{"compound": "Ir2ZnB2(105) surface", "space_group": "I4/mmm", "method": "PBE", "surface energy [J/m2]": 1.9}
{"compound": "PdPBr", "space_group": "Cmcm", "method": "r²SCAN", "computed band gap [eV]": 0.8}
{"compound": "LaTaC2", "space_group": "R-3m", "method": "r²SCAN", "volume [Å³/atom]": 15}
{"compound": "Ba2ThN2", "space_group": "P-3m1", "method": "r2SCAN+rVV10", "volume [Å³/atom]": 26}
{"compound": "Th5Pb4", "space_group": "P63/mcm", "method": "r²SCAN", "volume [Å³/atom]": 31}
{"compound": "Ba11Te9F4", "space_group": "R-3m", "method": "r2SCAN+rVV10", "volume [Å³/atom]": 37}
{"compound": "TbIrSi3", "space_group": "I4mm", "method": "r²SCAN", "volume [Å³/atom]": 17}
{"compound": "YBi2O4F", "space_group": "P4/mmm", "method": "HSE06+D3", "computed band gap [eV]": 2.3}